First-principles data

hexagonal Na1 S3 Sc2 in P6_3/mmc, (20-21) face
functional: r2SCAN
surface energy: 0.8 J/m²

CuBS2 in I-42d, P on S's site
functional: the study of a defect (r2SCAN, against HSE06's band edges)
defect's formation energy in mid-gap, under the growth that favours it: 0.82 eV

Ca5Si2O8F2 in P21/c
functional: r2SCAN
magnetic moment: 0.0 μB per atom

hexagonal Al1 Ga2 Ni3 in P-6m2, (30-31) face, spin-paired calculation
functional: r2SCAN
surface energy: 1.8 J/m²

rhombohedral Hf1 N1 Sc1 in R3m
functional: LDA
density: 9.12 g/cm³
energy above competing phases: 37 meV/atom
states at Fermi level: 0.49 per eV per atom

rhombohedral B2 O3 in R-3c, (0001) face
functional: r2SCAN
ionization energy: 7.5 eV

orthorhombic O4 Sr1 V2 in Pmmn, (1 0 0) face, slab: large
functional: RPBE
adsorption energy of H by RPBE: -0.59 eV

monoclinic F3 Pb1 in P2/c
functional: HSE06+D3
volume: 14 Å³ per atom

Cu4SiS4 in Pnma
functional: HSE06
calculated least direct gap: 2.13 eV

orthorhombic Ag1 F1 H1 I1 in Cmc2_1, (0 1 0) face
functional: r2SCAN+rVV10
surface energy: 0.1 J/m²

monoclinic Cd4 Hg1 Se4 Te2 Zn1 in C2, neutral Cd vacancy (V_{Cd}), μ_Cd at the Cd-rich limit
functional: r2SCAN+rVV10
formation energy: 2.9 eV

tetragonal Nb4 Ni14 Sb2 Tl1 in I4/mmm
functional: r2SCAN
density: 8.97 g/cm³
energy above competing phases: 39 meV/atom
cohesive energy: 4.89 eV/atom
states at Fermi level: 0.41 per eV per atom

monoclinic Co1 Ni1 O2 in C2/m, (1 1 1) face
functional: r2SCAN
ionization energy: 4.8 eV

tetragonal Ge2 S5 Sn1 in P4_12_12
functional: PBEsol
magnetic moment: 0.0 μB per atom

CsLaTi2O6 in Pm-3m, (100) surface
functional: r2SCAN+rVV10
remark: may be polar
surface energy: 0.8 J/m²

rhombohedral Fe1 Tc1 Ti2 in R-3m
functional: r2SCAN
remark: the magnetic order is undecided
magnetic moment: 0.0 μB per atom

CaYAlO4 in I4mm
functional: r2SCAN
density: 4.67 g/cm³
cohesive energy: 6.52 eV/atom

trigonal B12 Hf4 Hg2 Li1 Sc2 in P-3m1, (0001) face
functional: r2SCAN
surface energy: 0.7 J/m²

monoclinic Al1 Be1 N4 P1 Zn1 in P2_1/c, (1 2 0) face
functional: r2SCAN
surface energy: 1.7 J/m²

In7Te8Cl5 in P321
functional: HSE06
calculated least direct gap: 1.69 eV
calculated band gap with spin-orbit coupling: 1.50 eV

Ba3AlAs3 in Cmce
functional: r2SCAN+rVV10
formation energy: -1.3 eV per atom

monoclinic Mo1 O3 in Cc, (0 1 0) face
functional: r2SCAN
surface energy: 0.6 J/m²

tetragonal Cu4 Ni1 Zr3 in P4/mmm
functional: r2SCAN
shear modulus: 44 GPa
Young's modulus: 118 GPa

orthorhombic Bi1 N50 Ta29 in Amm2
functional: r2SCAN
bulk modulus: 252 GPa